## hexagonal Mo3ReS8 [P-6m2]
PBE+D3(BJ) results
density of states within about 0.4 eV of the Fermi level: 0.258 states/eV per atom

## trigonal Tl2Ga2Se3Te [P3m1]
PBEsol+D3(BJ) results
density of states within about 0.4 eV of the Fermi level: 0.096 states/eV per atom